DFT results

Formula  System  Method  Remark  Result
amorphous SiO2 with a surface OH concentration of 4.1 × 10¹⁴ cm⁻²  etch step (*O)2SiF2 + Cl2(g) → (*O)SiClF2 + *OCl (Cl2 breaking the Si-O back bond; once the site has reacted with 1 HF), attack on the 1.61 Å bond of the Si with pre-reaction bonds to F (1.57, 1.58 Å) and O (1.61, 1.61 Å), in a cell of 1.45 nm²  rev-vdW-DF2//r²SCAN+rVV10  r2SCAN+rVV10 missed its lab check on barriers; a lower path may exist; one patch of a glass that a learned potential made; one site of one small amorphous model; the surface is metastable, as it has a lower form  activation barrier (from the adsorbed state) 2.66 eV; transition-state energy (relative to the separated reactants) 2.32 eV; reverse barrier 1.41 eV; overall barrier (largest rise from any state to a later one) 2.66 eV
Si(100)-(2×1), with one F on each dimer atom  etch step F2(g) → F (on a further Si and a further Si) + F (on its neighbour Si), with the surface's Si-Si parted (the first reaction of F2 near the Si-Si dimer bond of (*Ge)(*Si)(*SiF)SiF; Ge in place of one of the site's Si neighbours), 1.18 nm² cell  r²SCAN+rVV10  this method missed its lab check on barriers; another bond may react more easily; no saddle was found; the barrier from the intact adsorbed state is unknown  activation barrier (from the start of the path) 0.00 eV